| crystal | space group | case | functional | remark | result |
|---|---|---|---|---|---|
| (10-14) MgCl2 surface | - | top Mg atom (originally bonded to 5 Cl) carrying 2 SCH3 (the surface has 2 Cl fewer), periodic surface cell, 1.56 nm² in area | r²SCAN+rVV10 | - | Bader charge of the Mg atom 1.72 e; total Bader charge of the ligands -1.66 e; Mg atom outward displacement 0.05 Å; shortest bond length between the Mg atom and the surface 2.41 Å; no. of Mg-surface bonds left 3 |
| cubic Sc2O3 | Ia-3 | Mg on Sc's site, on the 24d site with 6 O neighbours at a mean 2.12 Å | r2SCAN | this charge state isn't settled | Q_Bader(Mg), q = +3 1.76 e |